{"compound": "hafnium cobalt nickel silicide (Hf2Co3NiSi4)", "space_group": "P-4m2, tetragonal", "system": "hafnium-site tantalum, 1 of 8 replaced", "method": "DFT (r2SCAN)", "remark": "doubtful", "net spin moment of the cell [μB]": 4.916}
{"compound": "W2VSnS8", "space_group": "Imm2", "system": "neutral S vacancy (site 4 of 4), 24-atom cell", "method": "r2SCAN+rVV10", "net spin moment of the cell [μB]": 2.002, "largest spin moment on one atom [μB]": 1.230}
{"compound": "rubidium strontium antimonide (RbSrSb)", "space_group": "P4/nmm, tetragonal", "system": "antimony-site silicon, 1 of 8 replaced", "method": "DFT (PBEsol)", "net spin moment of the cell [μB]": 0.999, "largest spin moment on one atom [μB]": 0.179}
{"compound": "Hf2ZrTiO8", "space_group": "P-42m", "system": "Nb substituting for Ti, 1 in 4", "method": "DFT (r2SCAN)", "net spin moment of the cell [μB]": 1, "largest spin moment on one atom [μB]": 0.537}
{"compound": "cadmium mercury zinc sulfide (CdHgZn2S4)", "space_group": "I-4, tetragonal", "system": "neutral vacancy on the mercury sublattice, 32-atom supercell", "method": "DFT (PBEsol)", "remark": "doubtful: the moment doesn't fit the electron count, so bands are partly filled on this k-mesh", "net spin moment of the cell [μB]": 0.946, "largest spin moment on one atom [μB]": 0.120}
{"compound": "MoO3-II", "space_group": "P21/m, monoclinic", "system": "molybdenum-site bismuth, 1 of 8 replaced", "method": "r2SCAN+rVV10", "net spin moment of the cell [μB]": 1, "largest spin moment on one atom [μB]": 0.881}
{"compound": "Hg2Se3TeZn2", "space_group": "P-4m2, tetragonal", "system": "neutral fluorine in an interstitial position, 32-atom supercell", "method": "DFT (r2SCAN)", "remark": "doubtful", "net spin moment of the cell [μB]": 0.141, "largest spin moment on one atom [μB]": 0.105}
{"compound": "Hf-Cr-Fe-Al compound HfCrFeAl", "space_group": "F-43m, cubic", "system": "neutral boron in an interstitial position, 32-atom supercell", "method": "DFT (r2SCAN)", "remark": "doubtful", "net spin moment of the cell [μB]": 25, "largest spin moment on one atom [μB]": 3.226}
{"compound": "titanium bismuth selenide (TiBiSe2)", "space_group": "P-6m2, hexagonal", "system": "neutral antisite titanium on the bismuth sublattice, 36-atom supercell", "method": "DFT (r2SCAN)", "remark": "doubtful", "net spin moment of the cell [μB]": 8.98}
{"compound": "magnesium zinc oxide (Mg3ZnO4)", "space_group": "P-43m, cubic", "system": "zinc-site copper, 1 of 4 replaced", "method": "LDA+U", "net spin moment of the cell [μB]": 1, "largest spin moment on one atom [μB]": 0.546}
{"compound": "wolframite-type ScTaO4", "space_group": "P2/c", "system": "Nb substituting for Sc, 1 in 4", "method": "DFT (PBEsol)", "net spin moment of the cell [μB]": 2, "largest spin moment on one atom [μB]": 0.843}
{"compound": "yttrium molybdenum oxide (Y2Mo2O7)", "space_group": "I41/amd, tetragonal", "system": "oxygen-site carbon (next to 4 Y), 1 of 28 replaced", "method": "hybrid DFT (HSE06)", "net spin moment of the cell [μB]": 14, "largest spin moment on one atom [μB]": 1.136}
{"compound": "Ga2In2P3Sb", "space_group": "P1, triclinic", "system": "gallium-site zinc (site 2 of 2), 1 of 8 replaced", "method": "hybrid DFT (HSE06)", "remark": "doubtful", "net spin moment of the cell [μB]": 0.000, "largest spin moment on one atom [μB]": 0.000}
{"compound": "lanthanum yttrium lutetium oxide (La2YLuO6)", "space_group": "P21/c, monoclinic", "system": "lanthanum-site strontium, 1 of 8 replaced", "method": "DFT (r2SCAN)", "net spin moment of the cell [μB]": 0.927, "largest spin moment on one atom [μB]": 0.074}
{"compound": "Ba2V3O9", "space_group": "P21", "system": "Mo substituting for V (site 2 of 3), 1 in 6", "method": "DFT (r2SCAN)", "net spin moment of the cell [μB]": 3, "largest spin moment on one atom [μB]": 1.222}
{"compound": "beta-MgMoO4", "space_group": "C2/m, monoclinic", "system": "magnesium-site phosphorus (site 1 of 2), with 25% phosphorus", "method": "TASK", "net spin moment of the cell [μB]": 1}
{"compound": "InSc3O6", "space_group": "Cm", "system": "Zn substituting for Sc (site 1 of 3), 16.7% Zn", "method": "TPSS", "net spin moment of the cell [μB]": 1, "largest spin moment on one atom [μB]": 0.198}
{"compound": "Br2N3S2V", "space_group": "P-1, triclinic", "system": "neutral vacancy on the bromine sublattice (1-fold site), 32-atom supercell", "method": "TASK", "net spin moment of the cell [μB]": 1, "largest spin moment on one atom [μB]": 1.376}
{"compound": "americium chloride (AmCl3)", "space_group": "P63/m, hexagonal", "system": "neutral vacancy on the americium sublattice, 24-atom supercell", "method": "DFT (r2SCAN)", "net spin moment of the cell [μB]": 27, "largest spin moment on one atom [μB]": 5.754}
{"compound": "K2B2ZrO6", "space_group": "R-3m", "system": "Ca substituting for K, 1 in 8", "method": "r2SCAN+D3(BJ)-ATM", "net spin moment of the cell [μB]": 1, "largest spin moment on one atom [μB]": 0.381}
{"compound": "AsGa4P2Sb", "space_group": "P2221, orthorhombic", "system": "phosphorus-site germanium (site 1 of 2), 1 of 8 replaced", "method": "DFT (PBEsol)", "remark": "doubtful", "net spin moment of the cell [μB]": 0.155, "largest spin moment on one atom [μB]": 0.029}
{"compound": "magnesium zinc sulfide (MgZn2S3)", "space_group": "Pmn21, orthorhombic", "system": "sulfur-site phosphorus (next to 1 Mg and 3 Zn), 1 of 12 replaced", "method": "DD-r2SCANH", "remark": "doubtful", "net spin moment of the cell [μB]": 0.500, "largest spin moment on one atom [μB]": 0.139}
{"compound": "pseudo-hollandite Cr5Se8Tl", "system": "neutral vacancy on the selenium sublattice (site 4 of 4), 28-atom supercell", "method": "DFT (PBEsol)", "remark": "doubtful: it relaxed to a cell whose proportions differ from the given one's by over 8%", "net spin moment of the cell [μB]": 32, "largest spin moment on one atom [μB]": 3.272}
{"compound": "wolframite InO4Ta", "space_group": "P2/c, monoclinic", "system": "oxygen-site phosphorus (next to 1 In and 2 Ta), with 3.12% phosphorus", "method": "DFT (r2SCAN)", "net spin moment of the cell [μB]": 1, "largest spin moment on one atom [μB]": 0.451}